DFT results

tetragonal (P42/nmc) ZrO2 with Gd on 18.8% of the cation sites and compensating vacancies on 4.69% of the O sites, stress-free, one quasi-random Zr26Gd6O61 cell
functional: DFT (PBEsol)
remark: the same calculation in r2SCAN+rVV10 missed its lab check; the polar phase is strongly distorted; a more distorted form of the stress-free polar phase is lower; nearer to cubic than to tetragonal
ΔE vs. Pca2_1: -69.1 meV per formula unit

Ge:ZrO2, monoclinic P21/c, with Ge on 6.25% of cation sites and uncompensated V_O on 3.12% of O sites, stress-free, Zr30Ge2O62 SQS supercell, one configuration
functional: r²SCAN+rVV10
remark: not checked against measurements
ΔE vs. Pca2_1: -16.8 meV per formula unit

La,Ti-codoped m-Hf0.5Zr0.5O2 (P21/c), 12.5% La and 6.25% Ti per cation site, compensating V_O on 3.12% of O sites, stress-free, Hf13Zr13La4Ti2O62 SQS supercell, one configuration
functional: DFT-LDA
remark: not checked against measurements
ΔE vs. Pca2_1: -2.5 meV per formula unit

zinc-doped Hf0.5Zr0.5O2, monoclinic P21/c polymorph, 9.38% cation-site substitution, 4.69% of O sites vacant as compensation, stress-free, Zr15Hf14Zn3O61 SQS supercell, one configuration
functional: HSE06 on r²SCAN+rVV10 geometries
remark: not checked against measurements
ΔE vs. Pca2_1: -59.8 meV per formula unit